Calculated properties

According to PBEsol, a Niᵢ center in 4H-carborundum (4H, charge state +1, 1 unpaired electron(s)) (remark: rough, as its electronic state depends on the k-points; sensitive to a small gap between the defect's levels) has a stretching force constant between Ni and Si (the 3rd nearest Si) of 5.6 eV/Å², a stretching force constant between Ni and Si (the 4th nearest Si) of 5.0 eV/Å², a stretching force constant between Ni and Si (the 5th nearest Si) of 4.6 eV/Å² and a stretching force constant between Ni and Si (the 6th nearest Si) of 4.2 eV/Å².